First-principles data

DFT-r2SCAN gives a stack of monoclinic HfO2(010) between TiN(001) electrodes with 3.7 more O per nm² (interface 2) (remark: one small model of the interface) an areal density of electrode–oxide Ti-O bonds of 11.2 per nm² and an arithmetic mean of the Ti-O bond lengths linking the electrode to the oxide of 1.94 Å.